Computed values

Compound; Space group; Case; Functional; Remark; Result
orthorhombic TaTiMn4B2; Amm2; +1.6% axial strain in the [100] direction; PBEsol; -; "electronic DOS in a window of about ±0.2 eV centered on the Fermi energy 0.878 states/eV per atom; spin polarization around the Fermi energy -13.69 %; highest spin magnetic moment among all atomic sites 0.302 μB; E(ε) − E(0) 3.335 meV atom⁻¹; uniaxial stress (+ tensile, − compressive) 6.476 GPa"
rhombohedral LuSiO; R-3m; -; PBEsol; doubtful; conduction-band effective mass 0.73 m0